Computed values

Al2Ti4CN (P-3m1), Ga-on-Al substitution (GaAl), 1-in-8 replacement | DFT-LDA | D(E) averaged from about 0.4 eV below to about 0.4 eV above E_F: 0.432 states/eV per atom
TiZr2Se6 (C2/m) | rev-vdW-DF2 | D(E) averaged from about 0.4 eV below to about 0.4 eV above E_F: 0.252 states/eV per atom
PtPdNi2Ge4 (Pm) | LDA (VWN) | D(E) averaged from about 0.4 eV below to about 0.4 eV above E_F: 0.302 states/eV per atom
TaWMo2N4 (P2/m), neutral W-on-Mo antisite (site 1 of 2), 32-atom cell | GGA-PBEsol | D(E) averaged from about 0.4 eV below to about 0.4 eV above E_F: 0.419 states/eV per atom
calcium diazenide (CaN2) (I4/mmm), B-on-N substitution (BN), 1-in-16 replacement | GGA-PBEsol | D(E) averaged from about 0.4 eV below to about 0.4 eV above E_F: 0.428 states/eV per atom
TiSSe (P3m1) | DFT-LDA | D(E) averaged from about 0.4 eV below to about 0.4 eV above E_F: 0.288 states/eV per atom
Sn6Ge3Si5 (P1), Mg-on-Sn substitution (MgSn) (site 5 of 6), 1-in-12 replacement | r²SCAN | D(E) averaged from about 0.4 eV below to about 0.4 eV above E_F: 0.136 states/eV per atom
Zr2Hf3C5 (R-3m) | LAK | D(E) averaged from about 0.4 eV below to about 0.4 eV above E_F: 0.126 states/eV per atom
Ru2LaSi2 (I4/mmm), neutral Si-site vacancy (VSi), 25 atoms per supercell | GGA-PBEsol | D(E) averaged from about 0.4 eV below to about 0.4 eV above E_F: 0.627 states/eV per atom
D019 SnFe3, Zn-on-Sn substitution (ZnSn), 25% Zn-doped | GGA-PBE | D(E) averaged from about 0.4 eV below to about 0.4 eV above E_F: 0.696 states/eV per atom | spin polarisation in the vicinity of the Fermi level: -30.06 % | net spin magnetisation per cell: 27.83 μ_B | maximum site-projected spin moment: 2.412 μ_B
FeB-type titanium monosilicide, Bi-on-Si substitution (BiSi), 12.5% Bi-doped | GGA-PBEsol | D(E) averaged from about 0.4 eV below to about 0.4 eV above E_F: 0.455 states/eV per atom
Ge3Bi2Te6 (Cm), B-on-Ge substitution (BGe) (site 2 of 3), 1-in-9 replacement | rVV10 (remark: doubtful) | D(E) averaged from about 0.4 eV below to about 0.4 eV above E_F: 0.272 states/eV per atom
Pt2ZrSe3Te3 (Cm) | vdW-DF2 | D(E) averaged from about 0.4 eV below to about 0.4 eV above E_F: 0.259 states/eV per atom
TiMo7N8 (P3m1), neutral H interstitial, 32-atom cell | GGA-PBE | D(E) averaged from about 0.4 eV below to about 0.4 eV above E_F: 0.442 states/eV per atom
FeNbSe4 (P-6m2), Ni substituting for Fe, 1 in 4 | rev-vdW-DF2 | D(E) averaged from about 0.4 eV below to about 0.4 eV above E_F: 0.703 states/eV per atom | spin polarisation in the vicinity of the Fermi level: -15.77 % | net spin magnetisation per cell: 4.572 μ_B | maximum site-projected spin moment: 1.571 μ_B
Al3Ru2 (I4/mmm), neutral Al-site vacancy (VAl) (next to 6 Al and 8 Ru), 45 atoms per supercell | LAK | D(E) averaged from about 0.4 eV below to about 0.4 eV above E_F: 0.332 states/eV per atom
pyrite-type ruthenium ditelluride | r²SCAN | D(E) averaged from about 0.4 eV below to about 0.4 eV above E_F: 0.407 states/eV per atom
Hf4C3N (Pm-3m), neutral C-site vacancy (VC), 32 atoms per supercell | GGA-PBEsol | D(E) averaged from about 0.4 eV below to about 0.4 eV above E_F: 0.201 states/eV per atom
D022 niobium trialuminide | GGA-PBE | D(E) averaged from about 0.4 eV below to about 0.4 eV above E_F: 0.143 states/eV per atom
ZrHfN2 (P4/mmm), neutral Zr on the Hf site (ZrHf), -0.8% biaxial strain in the (001) plane, 32-atom supercell | GGA-PBEsol | D(E) averaged from about 0.4 eV below to about 0.4 eV above E_F: 0.294 states/eV per atom
GaZnMn6N2 (Fm-3m) | r2SCAN+rVV10 | D(E) averaged from about 0.4 eV below to about 0.4 eV above E_F: 0.747 states/eV per atom | spin polarisation in the vicinity of the Fermi level: -21.24 % | maximum site-projected spin moment: 2.850 μ_B
Ga5PSb4 (R3m) | TPSS | D(E) averaged from about 0.4 eV below to about 0.4 eV above E_F: 0.050 states/eV per atom
TiV2HfO8 (Cmm2) | GGA-PBE | D(E) averaged from about 0.4 eV below to about 0.4 eV above E_F: 0.359 states/eV per atom | spin polarisation in the vicinity of the Fermi level: 95.51 %
Zn5Cd (P-6m2) | GGA-PBE | D(E) averaged from about 0.4 eV below to about 0.4 eV above E_F: 0.293 states/eV per atom
Sn2SeSTe2, freestanding sheet | GGA-PBE | D(E) averaged from about 0.4 eV below to about 0.4 eV above E_F: 0.264 states/eV per atom | mixing enthalpy ΔH_mix with respect to SnSeTe and SnSTe in the same 2D structure: 1.686 meV per atom
ZrTiN2 (P4/mmm), neutral Ti vacancy, 32-atom cell | r²SCAN | D(E) averaged from about 0.4 eV below to about 0.4 eV above E_F: 0.405 states/eV per atom
C15 Zn2Mg (Fd-3m), neutral Mg-site vacancy (VMg), 24 atoms per supercell | r²SCAN | D(E) averaged from about 0.4 eV below to about 0.4 eV above E_F: 0.256 states/eV per atom
AlB2-type titanium diboride (P6/mmm), neutral H in an interstitial position (H_{i}), 24 atoms per supercell | RPBE | D(E) averaged from about 0.4 eV below to about 0.4 eV above E_F: 0.169 states/eV per atom
AlB2-type tantalum diboride (P6/mmm), Nb-on-Ta substitution (NbTa), 25% Nb-doped | GGA-PBE | D(E) averaged from about 0.4 eV below to about 0.4 eV above E_F: 0.329 states/eV per atom
NbPbS2 (P63/mmc) | PW91 | D(E) averaged from about 0.4 eV below to about 0.4 eV above E_F: 0.328 states/eV per atom
W2TaC3 (Pm) | rev-vdW-DF2 | D(E) averaged from about 0.4 eV below to about 0.4 eV above E_F: 0.467 states/eV per atom
orthorhombic platinum silicide | optB88-vdW | D(E) averaged from about 0.4 eV below to about 0.4 eV above E_F: 0.239 states/eV per atom